Computed values

m-Hf0.5Zr0.5O2 (P21/c) with 6.25% Se on the anion sublattice, stress-free, one quasi-random Hf16Zr16O60Se4 cell
functional: r2SCAN+rVV10
mean Born dynamical charge of Hf: 5.34 e
mean Born dynamical charge of Zr: 5.20 e
mean Born dynamical charge of O: -2.68 e
mean Born dynamical charge of Se: -1.89 e

tetragonal P42/nmc phase of HfO2 with selenium on 1.56% of the anion sites, stress-free, Hf32O63Se cell
functional: r2SCAN+rVV10
remark: the tetragonal cell is distorted, and is tetragonal only on average; the cell is held, and may deform if free
mean Born dynamical charge of Hf: 5.19 e
mean Born dynamical charge of O: -2.61 e
mean Born dynamical charge of Se: -1.72 e

polar orthorhombic (Pca21) HfO2 with Se on 3.12% of the anion sites, stress-free, Hf32O62Se2 cell
functional: r2SCAN+rVV10
mean Born dynamical charge of Hf: 5.21 e
mean Born dynamical charge of O: -2.63 e
mean Born dynamical charge of Se: -1.69 e